Within PW6B95-D3(BJ)//ωB97X-D3(BJ), the bimolecular gas-phase exchange RuHCl(CO)₃ + SiH₄ → RuH₂(CO)₃ + SiH₃Cl (remark: not checked against measurements; the saddle lies below the separated products) is found to have an enthalpy barrier at 298 K with respect to the free reactants on the singlet potential energy surface of 5.3 kJ mol⁻¹.

the gas-phase ligand exchange Pt(CH3)3Cp + GeH4 → PtH(CH3)2Cp + GeH3CH3 was studied in PW6B95-D3(BJ)//ωB97X-D3(BJ) (remark: not checked against measurements; part of the path wasn't followed, so the barrier may be higher), where its enthalpy barrier at 298 K with respect to the free reactants on the singlet potential energy surface equals 148.8 kJ mol⁻¹.

the vapor-phase conversion of PtF₆ to Pt(CH₃C(O)O)F₅ by protonolysis with CH₃C(O)OH (byproduct HF) was studied in ωB97M-V//ωB97X-D3(BJ) (remark: this method missed its lab check on activation energies; strong spin-orbit coupling is left out), where its enthalpy of activation at 298 K (triplet pathway, from separated reactants) equals -22.0 kJ mol⁻¹.

Within r2SCAN-D4//ωB97X-D3(BJ), the gas-phase protolysis MoO2(acac)2 + H2O2 → MoO2(acac)(OOH) + Hacac (Hacac: acetylacetone (enol), acac: acetylacetonate) (remark: the same calculation in ωB97M-V missed its lab check on activation energies; the saddle lies below the separated products) is found to have an enthalpy barrier at 298 K with respect to the free reactants on the singlet potential energy surface of -14.9 kJ mol⁻¹.

the gas-phase reaction NiI2 + NH3 → NiI(NH2) + HI was studied in CCSD(T)//PBE0-D3(BJ) (remark: not checked against measurements; the saddle lies below the separated products; the program warned about an electronic state; the barrier from the reactants' complex may be much higher), where its ΔH‡ (298 K), one step, relative to separated reactants equals 80.0 kJ mol⁻¹.

the gas-phase abstraction Rh(C2H4)2(acac) + Br → Rh(CH3C(O)CHC(CH2)O)(C2H4)2 + HBr (acac: acetylacetonate) was studied in r2SCAN-D4//ωB97X-D3(BJ) (remark: the same calculation in ωB97M-V missed its lab check on activation energies; the saddle lies below the separated products), where its ΔH‡ (298 K, doublet path, vs. separated reactants) equals -9.2 kJ mol⁻¹.

the gas-phase abstraction Ru(MeCp)2 + CH3 → Ru(cyclo[C(CH2)CHCHCHCH])(MeCp) + CH4 was studied in PW6B95-D3(BJ)//ωB97X-D3(BJ) (remark: the same calculation in ωB97M-V missed its lab check on activation energies), where its ΔH‡ (298 K, doublet path, vs. separated reactants) equals 31.0 kJ mol⁻¹.

Within PBE0-D3(BJ)//ωB97X-D3(BJ), the homogeneous gas-phase protolytic reaction between Ta(CH₃)₃Cl₂ and HI producing Ta(CH₃)₂Cl₂I and CH₄ (remark: the same calculation in ωB97M-V missed its lab check on activation energies) is found to have an enthalpy barrier at 298 K with respect to the free reactants on the singlet potential energy surface of 19.4 kJ mol⁻¹.

Within PW6B95-D3(BJ)//ωB97X-D3(BJ), the gas-phase protolysis Co(Me-amd)2 + N2H4 → Co(Me-amd)(NH2NH) + HMe-amd (HMe-amd: N,N'-dimethylacetamidine, Me-amd: N,N'-dimethylacetamidinate) (remark: the same calculation in ωB97M-V missed its lab check on activation energies; the saddle lies below the separated products) is found to have an enthalpy change from separated reactants to the quartet-path TS at 298 K of -21.0 kJ mol⁻¹.

IrH(PF₃)₃ + CH₃OH → IrH₂(CH₃O)(PF₃)₃ (gas phase, oxidative addition) was studied in r2SCAN-D4//ωB97X-D3(BJ) (remark: the same calculation in ωB97M-V missed its lab check on activation energies; the saddle lies below the product; strong spin-orbit coupling is left out), where its enthalpy barrier at 298 K with respect to the free reactants on the singlet potential energy surface equals 67.7 kJ mol⁻¹.

the gas-phase oxidative addition of HF to Rh(Me-amd)(CO) to give RhH(Me-amd)F(CO) (Me-amd: N,N'-dimethylacetamidinate) was studied in ωB97M-V//ωB97X-D3(BJ) (remark: this method missed its lab check on activation energies), where its enthalpy barrier at 298 K with respect to the free reactants on the singlet potential energy surface equals 9.9 kJ mol⁻¹.

the homogeneous gas-phase protolytic reaction between VCl₄ and HI producing VCl₃I and HCl was studied in r2SCAN-D4//ωB97X-D3(BJ) (remark: the same calculation in ωB97M-V missed its lab check on activation energies), where its ΔH‡ (298 K, doublet path, vs. separated reactants) equals 50.1 kJ mol⁻¹.

Within ωB97M-V//ωB97X-D3(BJ), the homogeneous gas-phase protolytic reaction between SnCl₂ and HI producing SnClI and HCl (remark: this method missed its lab check on activation energies) is found to have an enthalpy barrier at 298 K with respect to the free reactants on the singlet potential energy surface of -4.7 kJ mol⁻¹.

Within r2SCAN-D4//ωB97X-D3(BJ), the vapor-phase conversion of PtF₆ to Pt(N(CH₃)₂)F₅ by protonolysis with HN(CH₃)₂ (byproduct HF) (remark: the same calculation in ωB97M-V missed its lab check on activation energies; spin-contaminated; strong spin-orbit coupling is left out) is found to have an enthalpy barrier at 298 K with respect to the free reactants on the singlet potential energy surface of -78.5 kJ mol⁻¹.

the gas-phase addition RuOF4 + SiH2Cl2 → Ru(SiH2ClO)ClF4 was studied in PW6B95-D3(BJ)//ωB97X-D3(BJ) (remark: not checked against measurements; spin-contaminated; part of the path wasn't followed, so the barrier may be higher), where its enthalpy barrier at 298 K with respect to the free reactants on the singlet potential energy surface equals 126.0 kJ mol⁻¹.

the homogeneous gas-phase protolytic reaction between SnCl₂ and CH₃SH producing Sn(CH₃S)Cl and HCl was studied in PBE0-D3(BJ)//ωB97X-D3(BJ) (remark: the same calculation in ωB97M-V missed its lab check on activation energies; the saddle lies below the separated products), where its enthalpy barrier at 298 K with respect to the free reactants on the singlet potential energy surface equals -4.1 kJ mol⁻¹.

the homogeneous gas-phase protolytic reaction between W(CH₃O)Cl₄ and CH₃OH producing W(CH₃O)₂Cl₃ and HCl was studied in PW6B95-D3(BJ)//ωB97X-D3(BJ) (remark: the same calculation in ωB97M-V missed its lab check on activation energies; strong spin-orbit coupling is left out), where its ΔH‡ (298 K, doublet path, vs. separated reactants) equals -17.9 kJ mol⁻¹.

Within r2SCAN-D4//ωB97X-D3(BJ), the protolysis of Hf(N(CH₃)₂)4 by N₂H₄ in the gas phase, giving Hf(N(CH₃)₂)3(NH₂NH) and HN(CH₃)₂ (remark: the same calculation in ωB97M-V missed its lab check on activation energies; the saddle lies below the separated products) is found to have an enthalpy barrier at 298 K with respect to the free reactants on the singlet potential energy surface of -31.2 kJ mol⁻¹.

Within PW6B95-D3(BJ)//ωB97X-D3(BJ), the gas-phase oxidative addition PtCl2(CO)2 + HF → PtHCl2F(CO)2 (remark: the same calculation in ωB97M-V missed its lab check on activation energies; a far lower saddle may exist) is found to have an enthalpy barrier at 298 K with respect to the free reactants on the singlet potential energy surface of 303.1 kJ mol⁻¹.

Within r2SCAN-D4//ωB97X-D3(BJ), the bimolecular gas-phase exchange Co(CH₂CHCH₂)(CO)₃ + SiH(CH₃)₃ → CoH(CO)₃ + Si(CH₂CHCH₂)(CH₃)₃ (remark: not checked against measurements) is found to have an enthalpy barrier at 298 K with respect to the free reactants on the singlet potential energy surface of 140.5 kJ mol⁻¹.

the gas-phase ligand exchange MoO2(acac)2 + Al(CH3)2Cl → MoO2(acac)Cl + Al(acac)(CH3)2 (acac: acetylacetonate) was studied in PBE0-D3(BJ)//ωB97X-D3(BJ) (remark: not checked against measurements), where its enthalpy barrier at 298 K with respect to the free reactants on the singlet potential energy surface equals -69.2 kJ mol⁻¹.

Within ωB97M-V//ωB97X-D3(BJ), the homogeneous gas-phase protolytic reaction between MoF₆ and CH₃SH producing Mo(CH₃S)F₅ and HF (remark: this method missed its lab check on activation energies) is found to have an enthalpy barrier at 298 K with respect to the free reactants on the singlet potential energy surface of 63.3 kJ mol⁻¹.

Within r2SCAN-D4//ωB97X-D3(BJ), RhH(PF₃)₃ + H₂O → RhH₂(OH)(PF₃)₃ (gas phase, oxidative addition) (remark: the same calculation in ωB97M-V missed its lab check on activation energies) is found to have an enthalpy barrier at 298 K with respect to the free reactants on the singlet potential energy surface of 102.1 kJ mol⁻¹.

the gas-phase conversion of SiH₂I₂ to SiH₂ISiCl₃ via silylation by SiHCl₃ with release of HI was studied in ωB97M-V//ωB97X-D3(BJ) (remark: not checked against measurements), where its enthalpy barrier at 298 K with respect to the free reactants on the singlet potential energy surface equals 238.1 kJ mol⁻¹.